DFT results

We ran SCAN on ordered Hf0.25Zr0.75O2 (Pmm2) and found that its calculated largest eigenvalue gap in the neighborhood of the Fermi level is 4.679 eV and its calculated HOMO-LUMO energy gap ΔE_HL is 4.679 eV.
We ran GGA-PBE on the neutral point defect Vac(Cu) in hexagonal delafossite copper scandium oxide (32-atom cell) and found that its calculated largest eigenvalue gap in the neighborhood of the Fermi level is 2.729 eV and its calculated HOMO-LUMO energy gap ΔE_HL is 0.000 eV. When undoped CuScO2 (phase not stated) is measured, the optical gap is 3.3 eV.